Calculated properties

DFT-PBEsol run on GeO4Si (space group P21/c) finished: ΔEf = -2.29 eV per atom
DFT-r2SCAN run on CGe2Si6Sn3 (space group Cm) (remark: doubtful: it includes the strain energy of another functional's geometry) finished: ΔEf = 0.37 eV per atom
r2SCAN+rVV10 run on O5Ta2 (space group Pmmn) (remark: doubtful: it includes the strain energy of another functional's geometry) finished: ΔEf = -3.13 eV per atom; vs expt.: O5Ta2 (phase not stated): formation enthalpy -2090 kJ/mol (298 K)
DFT-PBE run on MoS8SnTiW (space group P-1) finished: ΔEf = -0.67 eV per atom